Computed values

H/Si(100)-(2×1) with H-Si-Si-H dimers, etch step (*Si)2(*SiH)SnH + H2O2(g) → (*Si)(*SiH)SnH(OH) + *Si(OH) (H2O2 breaking the Sn-Si back bond; Sn in place of the reacting Si atom), 1.18 nm² cell | RPBE//r²SCAN+rVV10 (remark: not checked against measurements) | adsorption energy before reaction (negative if bound) 0.12 eV | reaction energy (from the separated reactants to the product) -2.95 eV
OH-terminated amorphous InGaZnO4 (6.9 OH nm⁻²), reaction OH* + AcOH → OAc* + H2O (surface group's replacement), 1.16 nm² cell | r²SCAN+rVV10 (remark: one patch of a glass that a learned potential made; so low a frequency is only rough) | lower bound on the transition state's imaginary frequency 84 cm-1
MoO2Cl2 adsorbed on a bare amorphous HfO2 slab, coverage 0.84 per nm², intact | HSE06-D3//r²SCAN+rVV10 (remark: not checked against measurements; one small patch, and a learned potential made the glass) | adsorption energy (negative if bound) -3.23 eV
polar orthorhombic (Pca21) HfO2 with Sr on 3.12% of the cation sites, compensating vacancies on 1.56% of the O sites and uncompensated vacancies on 1.56% of the O sites, stress-free, one quasi-random Hf31SrO62 cell, uniform polarization reversal with oxygen crossing the cation planes, through Pbcm | r²SCAN+rVV10 | volume per cation site (at the transition state) 32.44 Å³ | calculated band gap (at the transition state) 1.70 eV